Calculated properties

Within r²SCAN+rVV10, Ca6HfO8 (Fm-3m) is found to have a bulk modulus of 112 GPa. Th3As4 (I-43d) was studied in r²SCAN+rVV10, where its shear modulus equals 58 GPa and its Young's modulus equals 146 GPa. AgCuIn2Te2S2 (C2) was studied in r²SCAN+rVV10, where its density equals 5.59 g/cm³, its energy above competing phases equals 59 meV/atom and its cohesive energy equals 3.39 eV/atom. Within r²SCAN+rVV10, 3R-NbSe2 is found to have an exfoliation energy of 22.34 meV/Å². CuPdAsSe2 (Cmc21) was studied in r²SCANh, where its density equals 6.88 g/cm³ and its energy above competing phases equals -6 meV/atom. Within r²SCAN+rVV10, CuHg8Cd3Te12(011) (P1) is found to have a surface energy of 0.34 J/m2. CaZn4Te5 (P3m1) was studied in r²SCAN+rVV10, where its formation energy equals -0.69 eV/atom. Within DFT-r2SCAN, NbNi4(121) (Imma) (nonmagnetic calculation) is found to have a work function of 4.77 eV. The (01-15) surface of Sc2HfN2 (R-3m) was studied in DFT-r2SCAN, where its work function equals 2.92 eV. Within r²SCAN+rVV10, against HSE06's band edges, interstitial H in MgBeTe2 (I-42d) is found to have a defect's deepest level, from the nearer band edge of 0.98 eV, a defect's donor level, below the conduction-band bottom of 1.88 eV, a defect's acceptor level, above the valence-band top of 0.98 eV and a formation energy of interstitial H⁺ at the valence-band top of 1.00 eV. PbCu2MgSe4 (I-4) was studied in DFT-r2SCAN, where its density equals 5.64 g/cm³, its energy above competing phases equals 87 meV/atom, its cohesive energy equals 3.36 eV/atom and its states at Fermi level equals 0.21 per eV per atom. FePd2Pt2 (C2/m) was studied in DFT-r2SCAN, where its bulk modulus equals 215 GPa. AgMg2AlSe4 (Pmn21) was studied in r²SCAN with spin-orbit coupling, where its spin splitting at the conduction edge in r2SCAN equals 0.000 meV, its linear coefficient of the conduction edge's spin splitting in r2SCAN equals 0.01 eV Å, its share of Rashba's pattern in the conduction edge's spins in r2SCAN equals 0.00 % and its valley splitting of the valence edge in r2SCAN equals 0.000 meV. Cu2ZnSnTeSe3(100) (P1) was studied in r²SCAN+rVV10, where its surface energy equals 0.52 J/m2. Within DFT-r2SCAN, Mg3Ta2Al18 (Fd-3m) is found to have a net magnetic moment of 0.00 μB/atom. Within r²SCAN (on a learned potential's structures, which DFT didn't relax again where its forces were small, with any size correction from that potential's own relaxations), Ca2SnO4 (Pbam) is found to have a migration barrier for O by vacancies in all three directions of 1.30 eV. Within derived from HSE06, and from the study of self-trapping (r²SCAN, with the carrier's self-interaction removed), NaAlH4 (I41/a) is found to have a calculated band gap less the depth of the self-trapped hole's level of 1.58 eV. Ni2GaO4(311) (Fd-3m) was studied in DFT-r2SCAN, where its surface energy equals 1.52 J/m2. RhCu2(0001) (P-3m1) was studied in RPA, on RPBE's structures, where its adsorption energy of OH in the RPA equals -0.34 eV. Within DFT-r2SCAN, Nb16NiRu8B16 (P1) (nonmagnetic calculation) is found to have a density of 8.58 g/cm³, a cohesive energy of 6.83 eV/atom and a states at Fermi level of 0.496 per eV per atom. Sc3BO6(100) (Pnma) was studied in r²SCAN+rVV10, where its surface energy equals 1.71 J/m2. Within r²SCAN+U, Sc2Ti2O7 (C2/m) is found to have a bulk modulus of 147 GPa. Within DFT-r2SCAN, Ni(111) (slab: large) is found to have an adsorption energy of COOH by r2SCAN of -1.24 eV, an adsorption energy of HCOO by r2SCAN of -1.78 eV and an adsorption energy of COOH less that of HCOO by r2SCAN of 0.53 eV. Sr2Au3Bi (Fmmm) was studied in DFT-r2SCAN, where its volume equals 27.8 Å³/atom. Sr2Eu2In2N (I41/amd) was studied in r²SCAN+rVV10, where its largest atomic moment equals 6.58 μB, its magnetisation equals 0.00 T, its size of the spin polarisation at Fermi level equals 0.00 % and its lead of parallel spins over the best other order equals -16 meV per magnetic atom. Nickel at an interstitial site (Ni_i) in Hf3ZrN2 (C2/m) was studied in DFT-r2SCAN, where its binding energy of one added Ni atom equals -1.00 eV, its volume that one added Ni atom takes up equals 12.5 Å³ and its change of the cell's net moment with one Ni atom added equals 0.00 μB. Within DFT-PBEsol, Cr3Ni12Zn(114) (P4/mmm) is found to have a surface energy of 2.39 J/m2. ZrRhCu2 (I4/mmm) was studied in r²SCAN+rVV10, where its formation energy equals -0.44 eV/atom. Within r²SCAN+rVV10, Ag16Hg8CrSn7Se32 (Cm) (remark: the magnetic order is undecided) is found to have a largest atomic moment of 2.30 μB, a magnetisation of 0.00 T and a lead of parallel spins over the best other order of -1 meV per magnetic atom. witherite (BaCO3) was studied in DFT-HSE06, where its calculated least direct gap equals 6.28 eV. Ni3O(OH)4 (P-3m1) was studied in r²SCAN+U+rVV10, where its volume equals 7.9 Å³/atom. post-perovskite CaPtO3 was studied in DFT-HSE06, where its calculated band gap equals 3.11 eV.